{"compound": "Li2AlGaTe4", "space_group": "Pc", "method": "r²SCAN", "formation energy [eV atom⁻¹]": -0.8}
{"compound": "BiSbTe3", "space_group": "R3m", "method": "rev-vdW-DF2", "formation energy [eV atom⁻¹]": -0.2}
{"compound": "FePdOTe", "space_group": "P4/nmm", "method": "HSE06", "remark": "doubtful: it includes the strain energy of another functional's geometry", "formation energy [eV atom⁻¹]": -0.7}
{"compound": "Sr-Ca-Au-Zn compound SrCa3Au2Zn6", "space_group": "Pm", "method": "PET-OMat-S (machine-learned potential)", "formation energy [eV atom⁻¹]": -0.5}
{"compound": "Ca-La-Pd-Ga compound CaLaPd4Ga2", "space_group": "P-6m2", "method": "r2SCAN+SOC", "remark": "doubtful: it includes the strain energy of another functional's geometry", "formation energy [eV atom⁻¹]": -0.8}
{"compound": "Ca2ScCuO6 (calcium scandium copper oxide)", "space_group": "Fm-3m", "method": "SevenNet-0 (machine-learned potential)", "formation energy [eV atom⁻¹]": -2.1}
{"compound": "TaSiTe", "space_group": "P4/nmm", "system": "nanosheet, 1 layer", "method": "r2SCAN+rVV10", "remark": "doubtful: it includes the strain energy of another functional's geometry", "formation energy [eV atom⁻¹]": -0.4}
{"compound": "Bi3AsSe2", "space_group": "C2/c", "method": "r²SCAN", "formation energy [eV atom⁻¹]": -0.1}